Compound & Space group & System & Method & Remark & Result & measured \\
\hline
N3 Y4 & #166 & - & r2SCAN & - & average DOS within approximately ±0.2 eV of the Fermi level 0.236 states/eV per atom & - \\
Fe3 Sn1 Y3 & #63 & - & MACE-MPA-0 (machine-learned potential) & - & formation energy per atom -0.20 eV per atom & - \\
Ir1 Nb5 & #65 & - & r2SCAN & - & lattice parameter a 4.569 Å; lattice parameter b 9.812 Å; unit cell dimension c 4.594 Å; density 10.59 g/cm3; average nearest-neighbor distance ⟨d$_{NN}$⟩ 2.797 Å; distance from niobium to the closest atom in its first coordination shell 2.793 Å & - \\
Bi1 Rb1 Sn1 & #186 & - & PBEsol & without LO-TO splitting & top zone-centre optical mode 148 1/cm & - \\
Al6Si5 & R-3c & - & LMBJ & - & effective mass of electrons 0.29 m₀ & - \\
delta-K$_{3}$AlF$_{6}$ & - & input cell with Fm-3m symmetry & r2SCAN & - & average volume per atom 15.6 Å^3/atom & - \\
Br2 Cl2 Cs2 F2 Ge1 & #69 & - & HSE06 & - & lattice parameter b 10.45 Å; unit cell dimension c 10.71 Å; density 3.549 g/cm3; average nearest-neighbor distance ⟨d$_{NN}$⟩ 2.476 Å & - \\
FeCo7 & Fm-3m & - & MS-B86bl & - & average volume per atom 11.0 Å^3/atom & - \\
Cr$_{2}$GaC MAX phase & #194 & -2% isotropic strain within the (0001) plane & PBEsol & - & average DOS within approximately ±0.2 eV of the Fermi level 0.737 states/eV per atom; strain energy per atom 9.477 meV atom⁻¹; avg. in-plane stress (+ = tension) -7.480 GPa & - \\
In1 Ni1 Se8 V4 & #216 & - & vdW-DF2 & doubtful & average DOS within approximately ±0.4 eV of the Fermi level 0.650 states/eV per atom; degree of spin polarisation around E$_{F}$ 87.53 %; largest single-site spin moment (m$_{max}$) 1.892 μB & - \\
RnF3 & P21/c & - & rVV10 & - & K$_{0}$ 19 GPa & - \\
Co1 Fe1 Mn1 Ni1 & #160 & - & PBEsol & - & net spin moment 0.83 μ_B/atom & Co1 Fe1 Mn1 Ni1 (fcc, Fm-3m): saturation moment per atom 0.19 μB (as-cast, not at 0 K) \\
B1 N1 & #42 & shear strain of +1.5% between the [100] and [010] directions & r2SCAN+rVV10 & - & effective mass of electrons 0.45 m₀ & - \\
Al2 Ga1 P3 & #156 & uniaxially strained by +1.6% along [0001], zero transverse strain & GFN1-xTB (tight binding) & - & strain energy per atom 2.219 meV atom⁻¹; uniaxial tensile stress (negative in compression) 2.054 GPa & - \\
Hf1 In2 Rh4 Si1 & #123 & +2% isotropic strain within the (001) plane & HSE06 & - & calculated bandgap energy 0.00 eV & - \\
Cd1 Pb1 Te2 & #38 & - & PET-OMAD-S (machine-learned potential) & doubtful: it includes the strain energy of another functional's geometry & formation energy per atom -0.21 eV per atom & - \\
Cl4 Sb4 Se3 Te1 & #156 & -2.4% isotropic strain within the (0001) plane & HSE06+D3 & - & calculated bandgap energy 1.72 eV & - \\
Cu5 Ni4 Sn3 & #156 & - & OFR2 & - & average DOS within approximately ±0.4 eV of the Fermi level 0.473 states/eV per atom & - \\
Ir1 O4 Ti1 & #109 & - & SevenNet-l3i5 (machine-learned potential) & - & average volume per atom 10.9 Å^3/atom & - \\
Ba1 Sn2 Te3 & #164 & uniaxial [0001] strain of +2.4% & HSE06 & - & lattice parameter a 4.607 Å; unit cell dimension c 23.60 Å; density 5.798 g/cm3; average nearest-neighbor distance ⟨d$_{NN}$⟩ 3.272 Å; distance from tellurium to the closest atom in its first coordination shell 3.226 Å; maximum first-shell Te–neighbour separation r$_{max}$ 3.472 Å & - \\
Ga6 La3 Sc1 Ti5 & #22 & - & PBEsol & - & average volume per atom 21.0 Å^3/atom & - \\
Ru1 Sc6 Te2 & #189 & uniaxial [1$\bar{1}$00] strain of -1.5% & MS-PBEl & doubtful: the cells may differ in a second way, such as a distortion that only some of them made, so their differences needn't come from the stated change & average DOS within approximately ±0.2 eV of the Fermi level 0.916 states/eV per atom & - \\
B5 In1 N4 P2 & #187 & - & MS-B86bl & - & average DOS within approximately ±0.4 eV of the Fermi level 0.134 states/eV per atom & - \\
Al2 Ga1 La2 Sn1 & #187 & - & LAK & doubtful: it includes the strain energy of another functional's geometry & formation energy per atom -0.64 eV per atom & - \\
α-Ti & #194 & - & WC & - & average DOS within approximately ±0.2 eV of the Fermi level 1.127 states/eV per atom; average Fermi velocity 2.495 10⁵ m/s & - \\
Ba1 Cu1 Mg1 & #129 & - & HSE06 & - & calculated bandgap energy 0.00 eV & - \\
Al1 Cr1 Fe2 & #123 & - & r2SCAN & - & formation energy per atom 0.14 eV per atom & - \\
Ba2 Bi2 O7 & #12 & - & PBEsol & - & average volume per atom 21.4 Å^3/atom & - \\
Se3 Ti1 & #63 & - & HSE06+D3(BJ) & doubtful & calculated bandgap energy 0.39 eV & - \\
C1 Cu1 P1 S1 & #160 & R3m ordering, 55% unlike pairs & r2SCAN & - & calculated bandgap energy 0.24 eV & - \\
Fe6 Ta7 & #166 & - & r2SCAN & - & calculated bandgap energy 0.00 eV & - \\
Co1 Se8 Ti4 & #12 & in the Ti$_{4}$CoS$_{8}$ lattice & PBEsol & - & average DOS within approximately ±0.4 eV of the Fermi level 0.463 states/eV per atom & - \\